Computed values

formula; space group; functional; MAE/V [MJ/m³]; MCA energy [meV per magnetic atom]; μ₀H_K [T]; dimensionless magnetic hardness (κ); theoretical (BH)_max [kJ/m³]; magnetization due to electron spin [T]
Fe-Pt-Au compound Fe4Pt5Au; P4/mmm; r2SCAN+SOC; 6.48; 1.5; 14; 2.43; 274; 1.17